Relaxed structures from a DFT study of these cases:
- C on O's site with added H near the interface of amorphous HfO2 on amorphous In3GaZn2O8
- C on O's site near the interface of amorphous HfO2 on amorphous In3GaZn2O8

They can include metastable forms and reference structures, such as a clean host or a free molecule. Learned potentials proposed many of the starting structures, and made any amorphous part.

A periodic cell (CGa10HHf40In30O159Zn20, charge -1), relaxed in r2SCAN:
261
Lattice="11 0 0 0 11 0 0 0 26.6804" pbc="T T T"
O 4.324 5.734 0.331
In 1.715 9.239 0.257
O 5.054 10.997 0.518
Ga 0.823 4.073 0.746
O 3.459 8.247 0.739
O 10.492 5.381 0.906
In 9.606 1.824 0.958
Zn 5.066 1.86 1.096
O 0.388 7.774 1.121
O 6.996 5.281 1.426
Zn 6.891 7.371 1.421
O 7.407 9.648 1.478
O 8.837 7.323 1.568
In 9.601 9.371 1.793
O 0.57 2.603 1.91
O 0.692 10.202 1.894
In 1.868 0.946 2.004
O 1.93 5.04 1.982
In 4.86 9.493 1.964
In 3.653 6.492 2.125
Zn 7.217 0.406 2.299
In 8.873 5.25 2.348
O 3.565 2.148 2.422
Ga 0.724 6.446 2.401
O 9.227 0.39 2.478
O 6.423 2.261 2.529
Zn 5.927 4.104 2.471
O 9.133 3.184 2.766
O 5.383 7.593 2.757
O 3.127 10.403 2.932
Zn 3.033 3.784 3.305
O 2.101 7.329 3.293
O 4.6 5.009 3.472
O 5.788 10.692 3.542
O 10.497 5.917 3.659
In 1.526 9.241 3.69
Zn 4.251 0.842 3.838
O 10.257 9.075 3.879
Zn 7.745 2.44 4.003
In 0.003 3.376 3.984
O 0.71 1.256 4.229
O 7.88 5.608 4.241
In 9.945 0.12 4.508
In 5.786 6.58 4.673
In 9.245 7.363 4.688
O 1.863 3.954 4.791
O 7.297 8.105 4.837
O 8.012 0.697 4.961
In 6.66 9.947 5.333
O 3.533 1.359 5.492
O 9.799 3.663 5.626
O 3.847 6.935 5.629
O 7.06 3.099 5.717
O 1.866 9.336 5.731
Ga 8.088 4.657 5.879
In 1.572 1.118 6.199
In 2.639 5.281 6.216
O 4.76 9.732 6.309
O 6.343 5.546 6.393
O 10.68 0.03 6.485
Ga 3.374 8.492 6.492
O 9.92 7.941 6.553
Ga 4.291 0.429 6.923
Zn 5.519 3.594 6.927
In 7.637 1.415 7.017
Zn 0.356 9.157 6.975
O 7.478 10.335 7.215
O 8.861 5.331 7.441
O 5.585 1.58 7.455
O 3.862 4.301 7.521
O 1.039 5.562 7.453
In 10.623 3.993 7.642
O 2.753 0.28 7.887
O 0.899 2.263 7.861
Ga 9.178 7.066 7.959
O 9.124 2.346 8.067
Zn 6.388 6.09 8.216
O 2.859 8.101 8.21
In 10.365 0.583 8.521
O 6.368 4.1 8.813
O 7.579 7.57 8.772
O 0.542 9.775 8.822
Zn 1.525 6.742 8.976
In 7.06 9.679 9.135
Zn 2.196 1.899 9.278
O 10.461 7.04 9.288
Zn 5.471 1.29 9.519
In 2.697 9.753 9.539
O 7.36 1.144 9.649
In 4.335 4.493 9.598
O 5.01 10.337 9.617
In 8.068 3.391 9.734
O 9.11 10.02 9.709
O 4.015 2.454 9.809
O 10.107 4.279 9.76
O 5.342 6.452 9.883
O 2.685 5.725 10.248
Ga 10.57 8.816 10.238
O 10.547 1.208 10.454
O 2.386 0.452 10.713
O 1.392 8.101 10.673
Ga 9.838 5.923 10.786
O 1.727 3.013 11.142
In 7.072 7.068 11.09
In 8.649 0.555 11.214
O 8.07 5.249 11.184
In 3.877 7.148 11.257
O 9.218 7.676 11.348
O 6.728 9.129 11.259
In 10.685 3.061 11.51
Ga 5.203 10.162 11.641
O 8.611 2.675 11.665
O 3.619 9.129 11.671
Zn 0.837 0.405 11.817
In 3.565 1.988 11.87
O 5.476 1.022 12.002
O 4.113 4.178 11.972
O 10.856 9.73 12.045
In 2.089 4.825 12.123
O 10.94 5.268 12.161
O 5.508 6.707 12.65
In 1.401 8.42 12.76
Zn 7.972 4.042 12.938
O 10.884 1.562 13.082
In 9.181 8.85 13.102
O 8.33 10.843 13.116
Ga 5.287 4.88 13.218
O 2.594 6.65 13.184
O 2.653 1.051 13.544
O 5.312 10.161 13.662
C 6.384 3.394 13.836
O 10.761 7.555 13.86
Zn 5.929 8.306 13.943
Hf 6.343 1.174 14.018
O 1.281 3.962 13.969
O 7.751 7.794 14.084
Hf 0.006 5.641 14.337
Zn 3.484 10.435 14.335
O 9.219 4.668 14.372
Zn 9.682 0.739 14.503
Hf 1.178 2.041 14.65
O 2.265 8.821 14.662
O 4.305 5.31 14.936
O 7.948 1.005 15.331
Hf 3.17 7.021 15.284
O 0.395 10.942 15.327
O 4.975 1.857 15.35
Zn 8.216 6.651 15.502
O 10.401 2.459 15.574
O 4.907 8.05 15.614
Hf 5.567 3.934 15.79
O 1.5 5.975 15.808
O 9.999 5.956 16.243
O 2.333 2.251 16.291
O 3.112 10.633 16.291
Hf 9.326 3.898 16.355
O 6.828 5.457 16.351
O 5.986 10.79 16.401
Hf 1.308 9.746 16.6
O 7.29 2.933 16.835
Hf 4.3 1.034 17.034
O 7.616 7.92 17.033
Hf 5.806 8.945 17.191
Hf 7.686 0.825 17.298
O 2.52 7.828 17.306
O 10.797 8.289 17.355
O 4.421 3.397 17.457
O 0.132 4.106 17.549
Hf 0.663 6.422 17.64
O 9.397 10.652 17.591
H 7.428 3.426 17.681
Hf 2.062 3.282 17.92
O 9.238 2.046 18.229
O 8.582 4.626 18.17
Hf 7.011 6.048 18.307
Hf 9.021 8.775 18.319
O 5.274 7.392 18.439
O 1.236 10.675 18.435
O 5.924 1.26 18.468
O 4.445 9.935 18.536
O 7.214 9.955 18.626
O 2.144 5.19 18.724
O 3.307 1.811 18.764
O 0.859 2.147 19.139
Hf 10.448 0.559 19.178
O 5.952 4.781 19.27
Hf 3.537 8.147 19.314
Hf 10.034 3.652 19.4
Hf 5.159 2.99 19.492
O 10.642 5.855 19.485
O 8.31 7.162 19.475
O 1.428 7.707 19.726
O 9.975 9.476 19.976
Hf 5.889 10.698 20.087
Hf 2.445 0.643 20.154
O 6.767 2.494 20.566
Hf 1.483 5.767 20.629
O 9.785 1.927 20.688
O 8.687 4.476 20.706
O 3.577 6.601 20.656
O 2.673 9.675 20.732
O 4.48 1.031 20.799
O 5.061 9.047 20.943
O 0.577 0.167 21.004
O 0.439 3.985 21.047
O 4.192 3.706 21.146
Hf 9.261 6.32 21.108
Hf 0.65 9.053 21.183
O 7.304 10.7 21.456
O 2.247 1.908 21.762
O 0.055 6.969 21.875
Hf 7.48 3.505 22.029
Hf 0.251 2.136 22.08
O 8.014 7.596 22.091
Hf 4.345 5.507 22.212
O 6.363 5.213 22.369
O 2.218 5.627 22.535
Hf 3.866 9.121 22.589
Hf 4.117 2.146 22.666
Hf 8.178 9.509 22.677
O 1.919 8.553 22.823
O 10.193 9.389 22.801
O 4.143 0.016 23.14
O 8.807 5.319 23.073
O 6.162 2.37 23.285
O 8.9 2.578 23.283
O 4.754 7.36 23.29
O 4.009 4.061 23.631
O 0.574 0.661 23.731
O 0.415 3.241 23.82
Hf 7.234 6.573 23.799
Hf 1.325 6.856 23.824
O 7.241 8.629 24.271
O 8.591 10.893 24.272
Hf 9.709 4.189 24.546
O 3.199 1.837 24.577
Hf 7.506 1.687 24.678
Hf 10.488 10.234 24.695
O 6.11 0.174 24.923
O 10.903 5.896 24.896
O 3.701 9.186 24.883
O 5.739 5.784 25.004
O 2.773 6.295 25.059
O 0.56 8.488 25.245
Hf 4.102 0.108 25.27
Hf 1.151 1.883 25.27
O 8.023 3.497 25.484
O 8.387 6.255 25.483
Hf 3.843 4.301 25.601
Hf 4.461 7.37 25.6
Hf 7.261 9.883 26.084
O 10.82 0.555 26.205
O 10.578 3.111 26.203
O 9.267 9.134 26.22
O 2.147 3.502 26.28
Zn 6.741 4.67 26.305
O 5.275 3.139 26.368
Hf 10.01 7.101 26.353
O 2.364 0.305 26.514
O 7.907 0.957 26.646
O 6.02 8.282 26.567

A periodic cell (CGa10HHf40In30O159Zn20, charge -1), relaxed in r2SCAN:
261
Lattice="11 0 0 0 11 0 0 0 26.6804" pbc="T T T"
O 4.337 5.745 0.327
In 1.725 9.252 0.252
O 5.07 0.005 0.512
Ga 0.835 4.086 0.744
O 3.465 8.257 0.736
In 9.62 1.836 0.943
O 10.507 5.399 0.908
Zn 5.066 1.873 1.067
O 0.396 7.79 1.128
O 7.001 5.293 1.422
Zn 6.898 7.38 1.414
O 7.411 9.652 1.479
O 8.844 7.334 1.584
In 9.607 9.384 1.781
O 0.579 2.618 1.914
O 0.695 10.219 1.889
In 1.877 0.96 1.977
O 1.939 5.053 1.981
In 4.873 9.497 1.953
In 3.655 6.503 2.114
Zn 7.214 0.415 2.273
In 8.88 5.259 2.332
O 3.569 2.165 2.402
Zn 5.913 4.111 2.439
Ga 0.726 6.452 2.402
O 9.229 0.404 2.465
O 6.415 2.266 2.506
O 9.141 3.196 2.754
O 5.388 7.599 2.762
O 3.134 10.413 2.909
Zn 3.023 3.797 3.294
O 2.105 7.337 3.294
O 4.6 5.013 3.463
O 5.792 10.698 3.545
O 10.507 5.897 3.665
In 1.536 9.253 3.673
Zn 4.258 0.859 3.799
Zn 7.748 2.442 3.95
O 10.258 9.074 3.867
In 10.992 3.381 3.99
O 0.699 1.263 4.231
O 7.892 5.614 4.234
In 9.953 0.116 4.484
In 5.774 6.573 4.668
In 9.243 7.365 4.665
O 1.854 3.943 4.787
O 8.011 0.681 4.922
O 7.291 8.093 4.873
In 6.656 9.939 5.337
O 3.487 1.341 5.448
O 3.831 6.901 5.64
O 7.035 3.107 5.651
O 9.769 3.579 5.651
O 1.86 9.338 5.722
Ga 8.082 4.651 5.854
In 1.539 1.12 6.2
In 2.614 5.253 6.229
O 4.747 9.696 6.291
O 6.33 5.527 6.382
O 10.653 0.02 6.482
O 9.925 7.921 6.536
Ga 3.351 8.463 6.48
Ga 4.253 0.397 6.839
In 7.656 1.447 6.897
Zn 5.511 3.614 6.893
Zn 0.346 9.15 6.959
O 7.437 10.383 7.248
O 5.582 1.555 7.343
O 8.853 5.302 7.419
O 3.832 4.242 7.52
O 1.011 5.518 7.464
In 10.581 3.953 7.674
O 2.76 0.275 7.886
O 0.856 2.229 7.878
Ga 9.191 7.03 7.934
O 9.015 2.26 8.168
Zn 6.397 6.05 8.22
O 2.823 8.086 8.196
In 10.335 0.557 8.527
O 7.587 7.533 8.733
O 6.351 4.074 8.79
O 0.498 9.748 8.823
Zn 1.509 6.707 8.98
In 7.053 9.574 9.127
Zn 5.387 1.215 9.267
Zn 2.178 1.88 9.293
O 10.45 7.011 9.28
In 2.656 9.713 9.543
In 4.328 4.456 9.593
O 5.044 10.305 9.618
O 9.05 10.06 9.716
O 4.027 2.406 9.832
In 8.005 3.378 9.84
O 10.08 4.239 9.764
O 5.345 6.42 9.886
O 7.124 1.346 10.095
O 2.678 5.692 10.238
Ga 10.543 8.785 10.242
O 10.581 1.184 10.459
O 2.406 0.419 10.72
O 1.371 8.071 10.667
Ga 9.825 5.885 10.784
O 1.733 3.005 11.11
In 7.053 6.994 11.145
O 8.061 5.204 11.187
In 8.719 0.554 11.276
In 3.879 7.085 11.275
O 9.206 7.65 11.325
O 6.719 9.05 11.25
H 6.171 1.342 11.363
In 10.715 3.041 11.536
O 3.615 9.082 11.619
Ga 5.204 10.061 11.616
Zn 0.863 0.36 11.837
O 8.694 2.673 11.762
In 3.536 1.998 11.89
O 4.093 4.153 11.975
O 10.845 9.696 12.029
O 5.522 0.964 12.056
In 2.072 4.813 12.132
O 10.932 5.247 12.162
O 5.496 6.644 12.668
In 1.371 8.352 12.763
O 10.914 1.501 13.096
Zn 7.958 3.931 13.056
In 9.176 8.799 13.101
O 8.336 10.762 13.119
O 2.619 6.622 13.173
Ga 5.256 4.803 13.278
O 2.669 1.048 13.548
O 5.28 10.121 13.631
C 6.324 3.272 13.833
O 10.741 7.498 13.856
O 1.263 3.927 13.959
O 7.729 7.739 14.045
Zn 5.905 8.232 13.954
Hf 6.308 0.994 14.248
Zn 3.43 10.395 14.328
O 9.173 4.658 14.409
Hf 10.974 5.579 14.374
Zn 9.707 0.691 14.508
O 2.256 8.782 14.638
Hf 1.145 2.018 14.709
O 4.359 5.31 14.968
O 8.001 0.829 15.342
Hf 3.185 6.987 15.296
O 0.415 10.938 15.347
O 4.897 1.876 15.41
Zn 8.25 6.675 15.506
O 10.376 2.486 15.581
O 4.899 8.072 15.617
O 1.505 5.95 15.805
Hf 5.669 3.872 15.87
O 2.321 2.217 16.337
O 6.906 5.458 16.348
O 9.994 5.962 16.252
O 3.108 10.596 16.276
O 5.964 10.839 16.307
Hf 9.19 3.869 16.427
Hf 1.308 9.726 16.637
O 7.333 2.895 16.678
O 7.631 7.963 17.021
Hf 4.236 1.016 17.066
Hf 5.825 8.983 17.179
Hf 7.704 0.957 17.322
O 2.505 7.842 17.296
O 10.786 8.303 17.362
O 4.395 3.494 17.477
O 0.155 4.133 17.578
Hf 0.635 6.41 17.625
O 9.414 10.714 17.632
Hf 2.083 3.328 17.933
O 9.274 2.118 18.217
O 8.643 4.717 18.217
Hf 7.068 6.047 18.303
Hf 9.018 8.833 18.324
O 5.91 1.294 18.439
O 5.275 7.446 18.411
O 1.26 10.694 18.445
O 4.449 9.997 18.51
O 7.203 10.005 18.6
O 2.151 5.241 18.731
O 3.331 1.863 18.788
Hf 10.472 0.603 19.186
O 0.894 2.173 19.163
O 5.971 4.857 19.323
Hf 3.558 8.184 19.308
Hf 10.062 3.705 19.407
Hf 5.204 3.051 19.465
O 10.663 5.906 19.507
O 8.319 7.217 19.482
O 1.451 7.759 19.751
O 9.991 9.511 19.985
Hf 5.901 10.742 20.077
Hf 2.462 0.688 20.169
O 6.796 2.504 20.551
Hf 1.502 5.817 20.627
O 9.794 1.966 20.688
O 8.716 4.518 20.732
O 3.603 6.644 20.652
O 2.692 9.719 20.743
O 4.497 1.058 20.807
O 5.071 9.081 20.916
O 0.592 0.206 21.014
O 4.226 3.727 21.135
O 0.464 4.022 21.055
Hf 9.274 6.368 21.109
Hf 0.668 9.093 21.187
O 7.316 10.724 21.449
O 2.265 1.944 21.778
O 0.07 7.004 21.893
Hf 7.499 3.523 22.014
Hf 0.266 2.176 22.075
O 8.015 7.629 22.097
Hf 4.372 5.529 22.19
O 6.387 5.231 22.376
O 2.248 5.664 22.53
Hf 3.884 9.144 22.575
Hf 4.139 2.174 22.658
Hf 8.188 9.54 22.677
O 1.937 8.584 22.83
O 10.2 9.417 22.806
O 4.158 0.035 23.138
O 8.828 5.362 23.091
O 6.183 2.393 23.282
O 8.915 2.609 23.284
O 4.779 7.386 23.282
O 4.027 4.088 23.619
O 0.585 0.686 23.731
O 0.432 3.27 23.823
Hf 7.247 6.598 23.798
Hf 1.337 6.883 23.815
O 7.254 8.658 24.278
O 8.603 10.923 24.276
Hf 9.723 4.214 24.543
O 3.218 1.864 24.577
Hf 7.518 1.714 24.678
Hf 10.499 10.26 24.692
O 6.122 0.198 24.92
O 10.918 5.921 24.9
O 3.715 9.204 24.881
O 5.751 5.804 25
O 2.785 6.314 25.058
O 0.569 8.511 25.247
Hf 4.114 0.126 25.259
Hf 1.167 1.907 25.262
O 8.047 3.514 25.497
O 8.392 6.282 25.499
Hf 3.855 4.319 25.587
Hf 4.471 7.386 25.588
Hf 7.266 9.901 26.08
O 10.836 0.579 26.207
O 10.596 3.133 26.202
O 9.277 9.155 26.224
O 2.165 3.52 26.283
Zn 6.756 4.694 26.294
O 5.294 3.159 26.355
Hf 10.023 7.119 26.35
O 2.377 0.319 26.509
O 6.023 8.299 26.57
O 7.911 0.971 26.651

A periodic cell (CGa10HHf40In30O159Zn20, charge +5), relaxed in r2SCAN:
261
Lattice="11 0 0 0 11 0 0 0 26.6804" pbc="T T T"
In 1.74 9.237 0.296
O 4.376 5.704 0.374
O 5.096 10.976 0.527
Ga 0.836 4.072 0.755
O 3.478 8.23 0.767
In 9.627 1.822 0.947
O 10.515 5.38 0.923
Zn 5.042 1.859 1.051
O 0.436 7.755 1.156
O 6.975 5.291 1.442
Zn 6.916 7.381 1.441
O 7.442 9.62 1.495
O 8.87 7.331 1.604
In 9.619 9.396 1.807
O 0.565 2.606 1.916
O 0.703 10.183 1.93
In 1.85 0.935 2.026
O 1.935 5.017 2.028
In 4.849 9.485 1.973
In 3.645 6.48 2.131
Zn 7.208 0.412 2.189
In 8.868 5.259 2.305
O 3.545 2.143 2.372
Ga 0.734 6.43 2.434
O 9.234 0.412 2.486
O 6.353 2.252 2.501
Zn 5.878 4.114 2.463
O 9.112 3.198 2.709
O 5.386 7.594 2.78
O 3.136 10.397 2.97
Zn 2.989 3.747 3.275
O 2.117 7.276 3.386
O 4.547 4.994 3.523
O 5.809 10.684 3.524
Zn 4.31 0.89 3.747
O 10.519 5.845 3.687
In 1.555 9.216 3.716
Zn 7.755 2.365 3.852
In 10.928 3.414 3.912
O 10.28 9.082 3.907
O 0.71 1.274 4.21
O 7.902 5.672 4.195
In 9.987 0.129 4.51
In 5.775 6.604 4.623
In 9.258 7.375 4.652
O 1.809 3.739 4.836
O 8.034 0.674 4.906
O 7.295 8.073 5.016
In 6.657 9.952 5.284
O 3.633 1.464 5.413
O 7.004 3.084 5.517
O 9.704 3.608 5.6
Ga 8.044 4.646 5.756
O 3.875 6.921 5.79
O 1.856 9.264 5.789
In 2.577 5.276 6.032
In 1.617 1.535 6.099
O 6.272 5.439 6.248
O 4.77 9.752 6.432
O 10.71 0.189 6.537
Zn 5.383 3.528 6.489
O 9.928 8.028 6.534
Ga 3.375 8.516 6.504
Ga 4.299 0.513 6.836
In 7.644 1.507 6.819
Zn 0.292 9.336 6.929
O 0.851 5.595 7.125
O 3.728 4.03 7.201
O 7.46 10.447 7.178
O 8.766 5.375 7.396
O 5.621 1.612 7.468
In 10.492 4.022 7.565
O 2.716 0.537 7.771
O 0.796 2.388 7.902
Ga 9.158 7.112 7.858
Zn 6.462 6.071 7.995
O 8.987 2.378 8.082
O 2.799 8.226 8.341
In 10.319 0.736 8.546
O 6.364 4.154 8.628
Zn 1.288 6.693 8.607
O 7.528 7.622 8.649
In 6.869 9.681 8.94
O 0.472 9.808 8.924
In 4.382 4.4 9.177
Zn 2.115 2.162 9.29
O 10.43 7.116 9.266
In 2.638 10.146 9.327
Zn 5.456 1.409 9.453
O 2.672 5.502 9.494
O 5.279 6.483 9.633
O 8.905 10.123 9.634
O 4.9 10.485 9.575
In 7.998 3.517 9.666
O 9.998 4.286 9.839
O 3.969 2.514 9.896
Ga 10.278 8.895 10.131
O 7.204 1.651 10.178
In 3.55 7.388 10.187
O 10.182 1.319 10.565
O 2.22 0.607 10.685
Ga 9.744 5.947 10.786
In 6.913 7.195 10.777
O 7.903 5.37 11.028
O 1.579 7.13 11.03
O 1.522 3.068 11.058
O 6.563 9.203 11.089
O 9.077 7.708 11.248
In 8.4 0.425 11.273
In 1.879 5.044 11.405
O 3.43 9.083 11.451
Ga 5.013 10.158 11.586
Zn 0.655 0.345 11.722
In 10.56 3.056 11.752
O 0.009 9.497 11.817
In 3.425 2.043 11.933
O 3.797 4.204 12.047
O 10.755 5.207 12.232
O 5.271 0.909 12.267
O 8.415 2.869 12.508
O 5.553 6.527 12.666
In 1.595 8.328 12.718
Zn 7.322 5.517 12.973
O 10.825 1.411 13.092
In 9.32 8.639 13.108
O 8.355 10.523 13.107
C 7.595 3.534 13.221
Ga 4.186 5.418 13.286
O 2.568 0.954 13.545
O 2.476 6.32 13.546
O 5.234 9.861 13.64
O 7.776 7.325 13.832
O 6.711 2.908 13.896
O 1.199 3.77 13.932
O 10.902 7.518 13.854
Zn 5.914 8.068 13.906
Hf 6.224 0.598 14.283
H 9.096 4.793 14.335
Hf 0.532 5.602 14.271
Zn 3.391 10.388 14.354
Zn 9.66 0.602 14.522
Hf 1.139 1.901 14.717
O 2.378 8.702 14.651
O 4.32 5.228 15.095
O 9.541 5.182 15.114
O 4.944 1.876 15.243
O 7.957 0.532 15.365
O 0.386 10.881 15.366
O 10.268 2.376 15.458
Zn 8.039 6.646 15.599
Hf 3.187 7.083 15.585
O 5.003 7.944 15.649
Hf 5.631 3.802 15.908
O 1.413 5.993 16.044
O 5.82 10.766 16.221
O 2.342 2.265 16.306
O 3.036 10.626 16.294
O 6.768 5.408 16.381
O 7.342 2.781 16.557
Hf 9.237 3.558 16.652
Hf 1.252 9.768 16.735
Hf 4.218 1.057 17.012
O 7.681 7.93 16.99
Hf 5.815 8.94 17.247
Hf 7.691 0.839 17.333
O 4.516 3.411 17.44
O 2.56 7.891 17.384
O 10.768 8.192 17.376
O 0.14 4.101 17.575
O 9.431 10.707 17.706
Hf 2.023 3.303 17.962
Hf 0.876 6.55 17.985
O 8.783 4.918 18.058
O 9.235 2.143 18.214
O 5.901 1.238 18.386
Hf 7.077 6.018 18.377
Hf 9.031 8.793 18.39
O 5.323 7.402 18.462
O 4.483 9.949 18.516
O 7.197 9.974 18.531
O 1.217 10.712 18.478
O 3.316 1.835 18.755
O 2.235 5.151 18.837
O 0.858 2.174 19.175
Hf 10.448 0.59 19.291
O 6.032 4.75 19.313
Hf 5.218 2.976 19.539
Hf 10.128 3.748 19.51
O 8.317 7.219 19.527
Hf 3.676 8.184 19.508
O 10.726 5.886 19.583
O 1.532 7.678 19.739
O 10.047 9.461 19.996
Hf 5.901 10.741 20.1
Hf 2.465 0.695 20.216
O 6.821 2.394 20.54
O 8.648 4.54 20.628
O 9.791 2 20.715
O 4.495 1.041 20.796
Hf 1.567 5.749 20.806
O 3.644 6.594 20.756
O 2.678 9.716 20.771
O 5.059 9.062 20.932
O 0.579 0.191 21.052
O 0.466 4.008 21.113
O 4.27 3.705 21.183
Hf 9.29 6.351 21.201
Hf 0.682 9.074 21.275
O 7.374 10.638 21.379
O 2.26 1.938 21.799
O 0.132 6.982 21.914
Hf 7.546 3.459 22.009
O 8.045 7.61 22.135
Hf 0.249 2.123 22.185
Hf 4.445 5.494 22.316
O 6.447 5.177 22.402
Hf 4.152 2.155 22.72
O 2.287 5.623 22.65
Hf 3.899 9.124 22.679
Hf 8.204 9.526 22.718
O 10.223 9.394 22.822
O 1.964 8.563 22.867
O 8.89 5.322 23.049
O 4.183 0.026 23.152
O 6.219 2.356 23.249
O 8.959 2.584 23.282
O 4.825 7.369 23.317
O 4.063 4.04 23.676
O 0.588 0.668 23.759
Hf 7.283 6.566 23.843
O 0.472 3.257 23.857
Hf 1.373 6.875 23.93
O 7.275 8.626 24.303
O 8.621 10.911 24.285
O 3.225 1.83 24.603
Hf 9.746 4.204 24.581
Hf 7.523 1.691 24.703
Hf 10.506 10.238 24.746
O 6.137 0.176 24.929
O 10.947 5.897 24.94
O 3.751 9.175 24.892
O 5.771 5.78 25.017
O 2.815 6.294 25.133
Hf 4.131 0.104 25.299
Hf 1.191 1.879 25.311
O 0.593 8.491 25.278
O 8.053 3.497 25.487
O 8.444 6.22 25.491
Hf 3.867 4.289 25.647
Hf 4.511 7.359 25.639
Hf 7.277 9.876 26.101
O 10.853 0.547 26.241
O 10.604 3.107 26.208
O 9.293 9.134 26.237
O 5.323 3.111 26.329
O 2.179 3.486 26.325
Zn 6.762 4.649 26.325
Hf 10.046 7.109 26.389
O 2.393 0.287 26.536
O 6.044 8.278 26.597
O 7.913 0.949 26.674
